| compound | system | method | remark | result |
|---|---|---|---|---|
| isolated S⁰–Y⁰ atom pair | classical trajectories on the repulsive branch of the lowest potential curve found, at the stated c.m. energy | scalar-relativistic LDA | not checked against measurements | momentum-transfer cross section (at 100 eV) 3.96 Å²; momentum-transfer cross section (at 300 eV) 2.38 Å²; momentum-transfer cross section (at 1000 eV) 1.14 Å²; momentum-transfer cross section (at 3000 eV) 0.547 Å² |
| isolated Ge⁰–Au⁰ atom pair | classical trajectories on the repulsive branch of the lowest potential curve found, at the stated c.m. energy | scalar-relativistic MP2 | not checked against measurements | momentum-transfer cross section (at 100 eV) 4.73 Å²; momentum-transfer cross section (at 300 eV) 3.12 Å² |
| isolated Rb⁰–Rb⁰ atom pair | classical trajectories on the repulsive branch of the lowest potential curve found, at the stated c.m. energy | scalar-relativistic Hartree-Fock | not checked against measurements | momentum-transfer cross section (at 100 eV) 5.55 Å²; momentum-transfer cross section (at 300 eV) 3.14 Å²; momentum-transfer cross section (at 1000 eV) 1.56 Å²; momentum-transfer cross section (at 3000 eV) 0.816 Å² |
| isolated Si⁰–Ba⁰ atom pair | classical trajectories on the repulsive branch of the lowest potential curve found, at the stated c.m. energy | scalar-relativistic CCSD(T) | not checked against measurements | momentum-transfer cross section (at 100 eV) 4.71 Å²; momentum-transfer cross section (at 300 eV) 2.68 Å² |
| isolated Si⁰–Rh⁰ atom pair | classical trajectories on the repulsive branch of the lowest potential curve found, at the stated c.m. energy | scalar-relativistic PBE0 | not checked against measurements | momentum-transfer cross section (at 100 eV) 3.57 Å²; momentum-transfer cross section (at 300 eV) 2.24 Å²; momentum-transfer cross section (at 1000 eV) 1.13 Å²; momentum-transfer cross section (at 3000 eV) 0.545 Å² |
| isolated B⁰–Kr⁰ atom pair | classical trajectories on the repulsive branch of the lowest potential curve found, at the stated c.m. energy | scalar-relativistic PBE0 | not checked against measurements | momentum-transfer cross section (at 100 eV) 2.52 Å²; momentum-transfer cross section (at 300 eV) 1.31 Å²; momentum-transfer cross section (at 1000 eV) 0.569 Å²; momentum-transfer cross section (at 3000 eV) 0.229 Å² |
| isolated Mg⁰–K⁰ atom pair | classical trajectories on the repulsive branch of the lowest potential curve found, at the stated c.m. energy | scalar-relativistic r2SCAN | not checked against measurements | momentum-transfer cross section (at 100 eV) 3.22 Å²; momentum-transfer cross section (at 300 eV) 1.61 Å²; momentum-transfer cross section (at 1000 eV) 0.716 Å²; momentum-transfer cross section (at 3000 eV) 0.297 Å² |
| isolated Cr⁰–Tl⁰ atom pair | classical trajectories on the repulsive branch of the lowest potential curve found, at the stated c.m. energy | scalar-relativistic r2SCAN | not checked against measurements | momentum-transfer cross section (at 100 eV) 4.82 Å²; momentum-transfer cross section (at 300 eV) 2.95 Å²; momentum-transfer cross section (at 1000 eV) 1.63 Å²; momentum-transfer cross section (at 3000 eV) 0.886 Å² |
| isolated Xe⁰–Hf⁰ atom pair | classical trajectories on the repulsive branch of the lowest potential curve found, at the stated c.m. energy | scalar-relativistic MP2 | not checked against measurements | momentum-transfer cross section (at 100 eV) 6.02 Å²; momentum-transfer cross section (at 300 eV) 3.77 Å² |
| isolated N⁰–Ta⁰ atom pair | classical trajectories on the repulsive branch of the lowest potential curve found, at the stated c.m. energy | scalar-relativistic ωB97M-V | not checked against measurements | momentum-transfer cross section (at 100 eV) 2.63 Å²; momentum-transfer cross section (at 300 eV) 1.65 Å²; momentum-transfer cross section (at 1000 eV) 0.849 Å²; momentum-transfer cross section (at 3000 eV) 0.406 Å² |
| an isolated pair of neutral He and Si atoms | lowest electronic state found, classical scattering by the repulsive part of the potential, by centre-of-mass energy | scalar-relativistic PBE0 | not checked against measurements | momentum-transfer cross section (at 100 eV) 1.11 Å²; momentum-transfer cross section (at 300 eV) 0.484 Å²; momentum-transfer cross section (at 1000 eV) 0.144 Å²; momentum-transfer cross section (at 3000 eV) 0.0413 Å² |
| isolated Kr⁰–Ag⁰ atom pair | classical trajectories on the repulsive branch of the lowest potential curve found, at the stated c.m. energy | scalar-relativistic r2SCAN | not checked against measurements | momentum-transfer cross section (at 100 eV) 4.74 Å²; momentum-transfer cross section (at 300 eV) 3.04 Å²; momentum-transfer cross section (at 1000 eV) 1.72 Å²; momentum-transfer cross section (at 3000 eV) 0.894 Å² |